DFT results

## B19′ NiTi, (001) facet, 4.6 Å film
r2SCAN meta-GGA results
electronic density of states near the Fermi level (within about 0.2 eV): 0.699 states/eV per atom

## IrAg₂Zn₈ (space group Immm), (001) facet, 5.7 Å film
r2SCAN meta-GGA results
electronic density of states near the Fermi level (within about 0.2 eV): 0.317 states/eV per atom